DFT results

Compound & System & Theory & Remark & Result \\
\hline
gas-phase reaction Al(N(CH3)2)2(CH3O) → Al(N(CH3)2)(CH3O) + N(CH3)2 & - & RPBE//PBE0-D3(BJ) & not checked against measurements & reaction enthalpy at 298 K 306.1 kJ mol⁻¹ \\
gas-phase reaction cyclo[CH(SiH3)CHCHCHCH] → cyclo[C(SiH2)CHCHCHCH] + H2 & - & optB88-vdW//PBE0-D3(BJ) & not checked against measurements & reaction enthalpy at 298 K 159.4 kJ mol⁻¹ \\
gas-phase reaction Y(acac)3 + H2O → Y(OH)(acac)2 + Hacac & acac: acetylacetonato & PBE0-D3(BJ) & not checked against measurements & reaction enthalpy at 298 K 85.4 kJ mol⁻¹; reaction entropy at a temperature of 298 K and a pressure of 1 bar 54 J/(mol K) \\
gas-phase insertion Al(CH3CH(CH3)O)(CH3)2 + SiCl2 → Al(CH3CH(CH3)O)(SiCl2CH3)(CH3) & - & r²SCAN-D4//ωB97X-D3(BJ) & - & enthalpy of reaction at 298 K -167.7 kJ mol⁻¹ \\
gas-phase reaction Be(NEtMe)2 → BeH(NEtMe) + MeN=CHMe & - & ωB97M-V//PBE0-D3(BJ) & not checked against measurements & reaction enthalpy at 298 K 169.7 kJ mol⁻¹; ΔG (298 K, 1 bar) 117 kJ mol⁻¹; ΔG (500 K, 1 bar) 79 kJ mol⁻¹; ΔG (700 K, 1 bar) 40 kJ mol⁻¹ \\
gas-phase reaction SeH(NMe2) → SeH2 + MeN=CH2 & - & r²SCAN-D4//PBE0-D3(BJ) & not checked against measurements & reaction enthalpy at 298 K 22.6 kJ mol⁻¹ \\
gas-phase reaction Zn(N(CH3)2)(C2H5) → ZnH(N(CH3)2) + C2H4 & - & ωB97M(2)//PBE0-D3(BJ) & not checked against measurements & reaction enthalpy at 298 K 103.7 kJ mol⁻¹ \\
the gas-phase ligand exchange Zn(CH3)2 + SiH2Cl2 → Zn(CH3)Cl + SiH2ClCH3 & - & CCSD(T)//ωB97X-D3(BJ) & not checked against measurements & enthalpy of reaction at 298 K -68.1 kJ mol⁻¹ \\
the gas-phase reaction Ti(nBu)Cl3 → TiHCl3 + C4H8 & C4H8: 1-butene & ωB97M(2)//PBE0-D3(BJ) & not checked against measurements & reaction enthalpy at 298 K 144.5 kJ mol⁻¹ \\
the gas-phase reaction SiH2I2 → SiHI2 + H & - & ωB97M-V//PBE0-D3(BJ) & not checked against measurements & reaction enthalpy at 298 K 365.1 kJ mol⁻¹ \\
gas-phase reaction SiF2 → SiF + F & - & rev-vdW-DF2//PBE0-D3(BJ) & - & reaction enthalpy at 298 K 655.9 kJ mol⁻¹ \\
gas-phase addition of H$_2$O to MoO$_2$I$_2$ to form MoO(OH)$_2$I$_2$ & - & ωB97M-V//ωB97X-D3(BJ) & not checked against measurements & enthalpy of reaction at 298 K -0.2 kJ mol⁻¹; molar Gibbs energy change on reaction at 100 °C and a pressure of 1 bar 55.1 kJ mol⁻¹; molar Gibbs energy change on reaction at 200 °C and a pressure of 1 bar 69.8 kJ mol⁻¹; molar Gibbs energy change on reaction at 300 °C and a pressure of 1 bar 84.1 kJ mol⁻¹; molar Gibbs energy change on reaction at 400 °C and a pressure of 1 bar 98.3 kJ mol⁻¹ \\